Relaxed structures from a DFT study of the Ga vacancy at the perfect screw dislocation in GaAs (F-43m)

They can include metastable forms and reference structures, such as a clean host or a free molecule. Learned potentials proposed many of the starting structures, and made any amorphous part.

The defect in the dipole's cell (As288Ga287, charge -2, net moment 1 μB), relaxed in r2SCAN:
575
Lattice="21.2493 -19.6576 2.0034 20.655 19.6576 -2.0062 0 0 16.0337" pbc="T T T"
Ga 30.116 10.217 -0.956
As 13.843 9.359 -0.761
Ga 13.84 6.905 -0.685
As 27.783 9.453 -0.748
As 25.476 6.172 -0.56
Ga 16.155 10.2 -0.606
Ga 23.13 10.259 -0.567
As 16.15 12.655 -0.577
Ga 25.432 13.555 -0.589
As 18.514 6.128 -0.51
Ga 20.827 6.965 -0.49
As 20.814 9.421 -0.534
As 23.117 12.716 -0.508
Ga 18.461 13.489 -0.48
Ga 18.544 3.675 -0.365
As 18.435 15.939 -0.333
Ga 20.731 16.787 -0.295
Ga 40.693 0.393 0.032
As 20.653 19.236 -0.028
Ga 5.784 0.484 0.118
Ga 30.063 0.431 0.192
As 25.698 -3.662 0.371
Ga 14.121 -2.955 0.385
Ga 28.016 -2.814 0.436
As 5.688 2.925 0.39
Ga 35.927 3.589 0.51
Ga 8.002 3.704 0.62
As 11.852 -3.884 0.698
As 8.011 6.171 0.73
As 30.413 -6.914 0.813
Ga 11.811 -6.302 0.783
As 33.696 2.609 0.827
Ga 31.309 6.922 0.925
As 10.339 9.421 0.967
As 31.296 9.392 0.997
As 9.462 -6.98 1.129
Ga 10.331 6.959 1.053
Ga 32.719 -6.064 1.158
As 32.688 -3.572 1.21
As 28.956 6.232 1.225
Ga 12.668 10.213 1.187
As 12.727 2.789 1.327
Ga 28.982 3.802 1.3
Ga 26.624 10.272 1.296
As 15.019 6.099 1.365
Ga 24.313 6.991 1.449
As 17.326 9.388 1.413
As 24.302 9.449 1.42
As 26.619 12.736 1.366
Ga 14.963 13.538 1.38
Ga 7.04 -2.769 1.533
Ga 34.983 -2.695 1.467
Ga 15.032 3.641 1.516
As 21.997 6.154 1.522
Ga 17.335 6.932 1.469
Ga 19.641 10.223 1.47
As 19.627 12.676 1.517
Ga 21.936 13.516 1.521
As 4.74 -3.641 1.588
As 26.678 2.899 1.582
As 10.711 -0.567 1.663
As 19.714 2.852 1.676
Ga 22.021 3.697 1.662
As 21.9 15.968 1.678
As 34.812 -0.175 1.782
Ga 12.944 0.373 1.917
Ga 26.625 0.429 1.897
As 17.501 -0.452 2.02
As 24.347 -0.397 1.978
Ga 2.273 0.437 2.01
Ga 19.796 0.403 1.963
Ga 37.175 0.401 2.033
As 6.957 -0.332 2.101
As 19.998 -16.811 2.313
Ga 22.296 -15.958 2.319
As 22.196 -3.692 2.28
Ga 17.569 -2.904 2.273
Ga 24.502 -2.837 2.311
As 19.92 -6.989 2.444
Ga 22.23 -6.144 2.441
As 15.268 -3.753 2.406
As 37.197 2.845 2.438
Ga 4.529 3.732 2.412
As 22.282 -13.501 2.455
Ga 17.617 -12.753 2.514
Ga 24.591 -12.661 2.52
As 24.594 -10.202 2.546
Ga 19.929 -9.447 2.499
Ga 15.278 -6.209 2.546
As 15.307 -13.591 2.629
As 17.617 -10.29 2.558
As 26.914 -6.898 2.592
As 29.275 -3.611 2.583
Ga 10.611 -2.915 2.617
Ga 26.907 -9.352 2.671
As 9.175 3.017 2.722
Ga 12.966 -9.486 2.776
As 12.968 -7.032 2.784
Ga 29.247 -6.075 2.761
Ga 30.074 0.59 2.816
Ga 32.521 3.673 2.779
As 32.477 6.133 2.894
Ga 9.074 0.611 3.069
As 11.524 6.119 3.127
Ga 30.119 10.236 3.052
As 33.914 -6.99 3.16
Ga 8.292 -6.106 3.195
Ga 11.524 3.651 3.225
As 13.83 9.398 3.245
Ga 31.589 -2.87 3.308
As 30.163 2.996 3.252
Ga 13.842 6.935 3.323
Ga 27.796 6.998 3.278
As 27.789 9.458 3.275
As 8.316 -3.632 3.366
As 25.476 6.182 3.449
Ga 16.147 10.225 3.385
Ga 23.128 10.25 3.44
As 16.131 12.688 3.403
Ga 25.43 13.545 3.41
As 36.182 -3.642 3.476
As 18.507 6.115 3.495
Ga 20.822 6.957 3.515
As 20.812 9.413 3.471
As 23.117 12.706 3.497
Ga 18.451 13.498 3.523
As 16.219 2.814 3.58
Ga 18.532 3.659 3.644
Ga 25.5 3.724 3.564
Ga 38.505 -2.877 3.679
Ga 3.543 -2.834 3.652
As 23.19 2.887 3.685
As 18.419 15.951 3.668
Ga 20.722 16.794 3.714
As 27.944 -0.322 3.869
As 3.385 -0.394 3.996
As 20.956 -0.422 3.991
As 38.455 -0.431 3.955
Ga 16.263 0.375 3.963
Ga 23.236 0.436 3.959
Ga 33.952 0.405 4.034
Ga 40.744 0.409 4.01
As 20.638 19.242 4.001
As 13.935 -0.481 4.069
Ga 5.65 0.439 4.081
As 23.478 -16.77 4.297
As 18.736 -3.725 4.292
Ga 21.037 -2.872 4.256
As 31.702 -0.54 4.285
Ga 18.834 -15.985 4.356
Ga 18.76 -6.179 4.442
As 25.697 -3.634 4.376
Ga 14.077 -2.926 4.391
Ga 28.003 -2.755 4.42
As 5.708 2.908 4.4
As 18.81 -13.53 4.495
As 25.762 -13.471 4.531
Ga 21.116 -12.691 4.469
As 21.108 -10.235 4.505
Ga 23.421 -9.394 4.534
As 16.453 -7.019 4.537
As 23.413 -6.937 4.47
Ga 35.98 3.636 4.496
Ga 16.457 -9.475 4.578
Ga 25.73 -6.091 4.551
Ga 14.147 -12.758 4.673
Ga 28.074 -12.647 4.696
As 14.148 -10.304 4.734
As 28.078 -10.195 4.698
As 11.744 -3.664 4.684
As 33.673 2.806 4.713
Ga 7.995 3.836 4.681
As 30.414 -6.956 4.831
Ga 11.76 -6.151 4.783
As 7.987 6.258 4.754
Ga 30.404 -9.407 4.921
Ga 31.285 6.948 4.946
As 10.339 9.419 4.98
As 31.288 9.409 5.012
As 9.453 -6.953 5.144
Ga 10.333 6.964 5.061
Ga 32.767 -6.272 5.172
As 32.808 -3.86 5.238
As 28.966 6.154 5.245
Ga 12.667 10.196 5.235
Ga 28.977 3.679 5.33
Ga 26.611 10.283 5.303
As 12.72 2.739 5.365
As 15.012 6.082 5.367
As 17.321 9.387 5.404
As 24.297 9.446 5.431
As 26.603 12.736 5.379
Ga 14.983 13.46 5.425
Ga 7.061 -2.812 5.507
Ga 15.028 3.617 5.53
As 21.991 6.156 5.53
Ga 17.329 6.927 5.469
Ga 24.306 6.987 5.459
Ga 19.639 10.221 5.472
As 19.629 12.677 5.515
Ga 21.942 13.518 5.522
As 4.749 -3.658 5.586
Ga 35.079 -2.925 5.551
As 26.651 2.919 5.585
Ga 9.039 0.557 5.676
As 19.712 2.854 5.682
Ga 22.019 3.702 5.666
As 21.913 15.974 5.675
Ga 26.746 0.474 5.839
As 35.136 -0.487 5.947
Ga 19.778 0.403 5.941
As 17.495 -0.458 5.968
As 6.832 -0.39 6.031
As 24.434 -0.379 5.974
Ga 37.38 0.376 6.033
Ga 12.849 0.332 6.132
Ga 2.275 0.436 6.058
As 20.016 -16.802 6.319
Ga 22.312 -15.959 6.326
As 22.208 -3.68 6.296
Ga 17.559 -2.907 6.268
Ga 24.514 -2.822 6.326
As 15.26 -3.759 6.388
As 37.196 2.811 6.426
Ga 4.529 3.728 6.398
As 22.29 -13.502 6.462
Ga 17.63 -12.733 6.524
Ga 24.598 -12.661 6.531
Ga 19.937 -9.436 6.511
As 19.927 -6.979 6.458
Ga 15.276 -6.214 6.542
Ga 22.239 -6.136 6.452
As 15.319 -13.56 6.644
As 17.625 -10.274 6.571
As 24.59 -10.206 6.554
As 26.901 -6.924 6.595
As 29.225 -3.646 6.561
Ga 26.908 -9.38 6.674
As 12.959 -7.026 6.733
As 9.168 2.872 6.655
Ga 12.962 -9.482 6.754
Ga 29.224 -6.1 6.762
Ga 10.609 -3.016 6.831
Ga 32.447 3.638 6.824
As 31.648 -0.578 6.883
As 32.461 6.107 6.89
Ga 31.57 -3.003 7.129
As 10.695 -0.589 7.085
As 11.507 6.106 7.132
Ga 30.11 10.232 7.069
As 33.915 -7.015 7.241
Ga 8.271 -6.113 7.218
Ga 11.478 3.646 7.201
As 30.123 2.877 7.331
Ga 13.839 6.897 7.331
Ga 27.783 7.01 7.255
As 13.843 9.347 7.256
As 27.78 9.46 7.27
As 8.273 -3.654 7.408
Ga 16.16 10.18 7.401
Ga 23.129 10.259 7.449
As 16.158 12.627 7.427
Ga 25.432 13.554 7.428
As 18.511 6.132 7.503
As 25.472 6.177 7.456
Ga 20.826 6.967 7.526
As 20.812 9.423 7.481
As 23.115 12.716 7.509
Ga 18.464 13.477 7.533
As 36.216 -3.751 7.565
As 16.242 2.823 7.597
Ga 25.495 3.719 7.599
Ga 38.513 -2.905 7.71
Ga 3.56 -2.829 7.651
As 23.182 2.888 7.691
Ga 18.543 3.678 7.651
As 18.445 15.926 7.68
Ga 20.739 16.781 7.718
As 27.776 -0.395 7.938
Ga 33.801 0.314 7.881
Ga 23.23 0.435 7.932
As 38.452 -0.462 8.03
As 3.486 -0.385 8.012
As 20.931 -0.417 7.984
Ga 16.426 0.385 7.968
As 20.659 19.228 7.998
As 14.185 -0.501 8.058
Ga 40.728 0.396 8.053
Ga 5.787 0.48 8.136
As 23.476 -16.769 8.315
As 18.72 -3.719 8.297
Ga 21.023 -2.867 8.26
Ga 29.985 0.559 8.29
Ga 18.835 -15.994 8.362
As 25.696 -3.657 8.387
Ga 14.121 -2.953 8.403
As 5.686 2.921 8.411
As 18.809 -13.539 8.501
As 25.764 -13.473 8.544
Ga 21.116 -12.699 8.475
As 21.107 -10.243 8.513
Ga 23.418 -9.403 8.544
As 16.439 -7.014 8.547
As 23.408 -6.948 8.48
Ga 18.75 -6.176 8.451
Ga 28.015 -2.815 8.466
Ga 35.973 3.591 8.49
Ga 16.446 -9.473 8.589
Ga 25.723 -6.109 8.56
Ga 8 3.698 8.639
Ga 14.131 -12.75 8.685
Ga 28.07 -12.628 8.741
As 14.126 -10.284 8.743
As 28.075 -10.181 8.724
As 11.853 -3.881 8.717
As 33.666 2.722 8.67
As 8.007 6.163 8.749
As 30.403 -6.945 8.836
Ga 11.812 -6.298 8.803
Ga 30.409 -9.404 8.934
Ga 31.297 6.94 8.961
As 10.333 9.404 8.988
As 31.295 9.403 9.024
Ga 10.327 6.947 9.073
As 9.461 -6.969 9.151
Ga 32.715 -6.14 9.19
As 28.945 6.249 9.244
Ga 12.664 10.184 9.211
As 32.699 -3.667 9.268
As 12.726 2.789 9.346
Ga 28.965 3.824 9.315
Ga 26.623 10.272 9.318
As 15.018 6.098 9.385
As 17.323 9.386 9.433
As 24.3 9.45 9.44
As 26.618 12.736 9.387
Ga 14.985 13.441 9.415
Ga 15.031 3.641 9.534
As 21.996 6.155 9.54
Ga 17.334 6.931 9.486
Ga 24.313 6.992 9.47
Ga 19.638 10.221 9.487
As 19.624 12.674 9.537
Ga 21.934 13.514 9.538
As 4.739 -3.643 9.605
Ga 35.038 -2.926 9.567
Ga 7.04 -2.772 9.553
As 26.67 2.9 9.594
As 10.71 -0.566 9.681
As 19.714 2.855 9.694
Ga 22.022 3.698 9.681
As 21.898 15.966 9.698
As 34.882 -0.501 9.942
Ga 12.944 0.373 9.935
Ga 26.61 0.427 9.9
As 17.502 -0.45 10.038
As 24.336 -0.399 9.988
Ga 37.202 0.35 10.04
Ga 2.276 0.433 10.03
Ga 19.797 0.406 9.982
As 6.957 -0.335 10.12
As 20.004 -16.812 10.333
Ga 22.303 -15.959 10.34
As 22.193 -3.693 10.296
Ga 17.569 -2.903 10.291
Ga 24.497 -2.84 10.329
As 15.268 -3.752 10.424
As 37.155 2.794 10.447
Ga 4.525 3.728 10.433
As 22.28 -13.503 10.474
Ga 17.62 -12.754 10.53
Ga 24.59 -12.665 10.539
Ga 19.928 -9.449 10.517
As 19.919 -6.991 10.461
Ga 22.229 -6.146 10.458
As 15.307 -13.595 10.637
As 17.617 -10.292 10.574
As 24.588 -10.208 10.564
As 26.903 -6.91 10.609
Ga 15.279 -6.207 10.565
As 29.256 -3.637 10.594
Ga 10.61 -2.914 10.636
Ga 26.901 -9.362 10.689
As 9.174 3.015 10.741
Ga 12.968 -9.483 10.799
As 12.969 -7.031 10.804
Ga 29.233 -6.096 10.779
Ga 32.491 3.597 10.828
Ga 30.034 0.594 10.857
As 32.483 6.073 10.892
Ga 9.073 0.61 11.088
As 11.523 6.116 11.147
Ga 30.123 10.224 11.085
As 33.917 -7.031 11.194
Ga 8.292 -6.108 11.221
Ga 11.523 3.649 11.244
Ga 31.566 -2.924 11.332
As 30.13 2.992 11.271
Ga 13.841 6.931 11.345
Ga 27.797 6.997 11.308
As 13.83 9.391 11.273
As 27.788 9.456 11.297
As 8.315 -3.634 11.388
Ga 16.151 10.207 11.42
Ga 25.428 13.545 11.43
As 36.232 -3.784 11.533
As 18.506 6.118 11.515
As 25.477 6.18 11.469
Ga 20.821 6.958 11.534
As 20.81 9.414 11.491
Ga 23.126 10.251 11.459
As 16.138 12.659 11.453
As 23.114 12.707 11.516
Ga 18.45 13.495 11.547
As 16.219 2.815 11.599
Ga 25.506 3.721 11.588
Ga 38.515 -2.907 11.698
Ga 3.54 -2.836 11.67
As 23.194 2.886 11.704
Ga 18.532 3.661 11.663
As 18.416 15.945 11.701
Ga 20.715 16.791 11.736
As 27.912 -0.337 11.874
As 38.433 -0.466 11.987
As 3.384 -0.397 12.017
As 20.96 -0.423 12.009
Ga 16.264 0.375 11.982
Ga 23.242 0.435 11.979
Ga 40.718 0.387 12.03
As 20.626 19.238 12.021
As 13.935 -0.481 12.087
Ga 5.649 0.438 12.101
Ga 33.909 0.249 12.168
As 23.473 -16.775 12.321
As 18.735 -3.728 12.309
Ga 21.036 -2.874 12.274
As 31.612 -0.606 12.252
Ga 18.807 -16.017 12.373
As 25.691 -3.64 12.39
Ga 14.076 -2.927 12.41
Ga 28.001 -2.771 12.444
As 5.708 2.907 12.419
As 18.793 -13.555 12.513
As 25.757 -13.476 12.55
Ga 21.102 -12.707 12.487
As 21.1 -10.247 12.523
As 23.406 -6.945 12.487
Ga 18.758 -6.184 12.46
Ga 35.962 3.587 12.538
Ga 16.453 -9.486 12.597
Ga 23.413 -9.403 12.552
As 16.45 -7.028 12.554
Ga 25.723 -6.097 12.569
Ga 14.145 -12.783 12.693
Ga 28.07 -12.652 12.714
As 28.072 -10.202 12.715
As 11.743 -3.666 12.702
As 33.675 2.701 12.722
Ga 7.994 3.838 12.699
As 14.144 -10.324 12.751
As 30.405 -6.964 12.847
Ga 11.759 -6.154 12.804
As 7.987 6.26 12.772
Ga 30.398 -9.412 12.938
Ga 31.315 6.876 12.985
As 10.339 9.426 12.997
As 31.299 9.358 13.032
Ga 10.333 6.97 13.08
As 9.455 -6.961 13.169
Ga 32.756 -6.267 13.186
As 32.816 -3.871 13.252
As 28.974 6.141 13.268
Ga 12.664 10.212 13.256
Ga 26.611 10.281 13.324
As 12.72 2.739 13.384
Ga 28.991 3.67 13.389
As 15.013 6.082 13.389
As 17.323 9.385 13.438
As 24.297 9.444 13.449
As 26.602 12.735 13.397
Ga 35.102 -2.9 13.519
Ga 7.059 -2.812 13.526
Ga 15.029 3.617 13.55
As 21.992 6.154 13.548
Ga 17.33 6.927 13.495
Ga 24.308 6.985 13.48
Ga 19.639 10.223 13.494
As 19.628 12.678 13.539
Ga 14.974 13.488 13.458
Ga 21.94 13.521 13.543
As 4.746 -3.658 13.606
As 26.66 2.911 13.61
Ga 9.038 0.558 13.694
As 19.714 2.852 13.699
Ga 22.022 3.699 13.685
As 21.909 15.976 13.698
Ga 26.757 0.466 13.87
As 17.497 -0.46 13.986
As 6.832 -0.39 14.05
As 24.441 -0.384 13.995
Ga 37.22 0.279 14.041
Ga 19.782 0.401 13.959
Ga 12.849 0.332 14.15
Ga 2.263 0.435 14.075
As 34.981 -0.582 14.151
As 19.987 -16.821 14.343
Ga 22.287 -15.97 14.344
As 22.207 -3.685 14.313
Ga 17.559 -2.91 14.285
Ga 24.515 -2.828 14.344
As 15.26 -3.764 14.404
Ga 4.524 3.731 14.412
As 22.279 -13.512 14.48
Ga 17.614 -12.755 14.545
Ga 24.588 -12.666 14.548
Ga 19.928 -9.447 14.529
As 19.923 -6.988 14.475
Ga 22.235 -6.141 14.47
As 37.15 2.752 14.472
As 17.617 -10.291 14.588
As 24.585 -10.211 14.571
As 26.899 -6.926 14.611
Ga 15.274 -6.221 14.559
As 29.23 -3.638 14.564
As 15.307 -13.598 14.663
Ga 26.903 -9.38 14.69
As 12.958 -7.038 14.75
As 9.17 2.874 14.672
Ga 12.961 -9.498 14.772
Ga 29.219 -6.086 14.773
Ga 10.608 -3.016 14.848
As 31.82 -0.487 14.767
Ga 32.497 3.447 14.919
As 32.484 5.987 14.93
Ga 31.558 -2.872 15.081
As 10.695 -0.589 15.102
As 11.509 6.112 15.148
Ga 8.271 -6.114 15.236
Ga 11.479 3.649 15.218
As 33.91 -6.996 15.259
Ga 27.79 7.001 15.278
As 8.272 -3.655 15.425
As 30.129 2.815 15.37
As 36.194 -3.725 15.582
As 16.243 2.82 15.614
Ga 25.5 3.713 15.621
Ga 38.489 -2.889 15.737
Ga 3.556 -2.827 15.671
As 23.185 2.884 15.709
As 3.483 -0.382 16.027
As 20.936 -0.42 16.003
As 27.785 -0.397 15.976
As 38.415 -0.447 16.043
Ga 16.426 0.383 15.984
Ga 23.238 0.431 15.953
As 14.185 -0.503 16.073
As 23.469 -16.77 16.329
As 18.72 -3.723 16.314
Ga 21.024 -2.87 16.277
Ga 18.781 -16.027 16.387
As 18.794 -13.562 16.52
Ga 21.1 -12.712 16.493
As 21.101 -10.253 16.53
As 23.406 -6.953 16.497
Ga 18.747 -6.18 16.467
As 25.765 -13.469 16.56
Ga 16.44 -9.485 16.606
Ga 23.413 -9.408 16.561
As 16.436 -7.023 16.563
Ga 25.722 -6.112 16.576
Ga 14.118 -12.78 16.707
As 28.082 -10.17 16.74
Ga 28.072 -12.62 16.757
As 14.121 -10.306 16.759
Ga 30.415 -9.379 16.948
